Calculated properties

NbW$_{2}$IrO$_{8}$ (space group Cmmm) by DFT (r2SCAN) (remark: doubtful) → density of states within about 0.4 eV of the Fermi level 0.472 states/eV per atom